Computed values

| Crystal | Space group | System | Method | Remark | Enthalpy of formation [eV/atom] | lab value |
|---|---|---|---|---|---|---|
| InGa2Sb3 | P3m1 | - | PET-OMat-S (machine-learned potential) | - | -0.11 | - |
| PtSnS₂Se₂ | P2/m | isolated sheet, 1 layer | LDA | doubtful: it includes the strain energy of another functional's geometry | -0.41 | - |
| FeB-type HfSi | Pnma | - | PBE | - | -0.81 | formation enthalpy = -142 kJ/mol (298 K) |
| ordered Cd₀.₂Zn₀.₈Te | R3m | - | PET-OMAD-S (machine-learned potential) | - | -0.39 | - |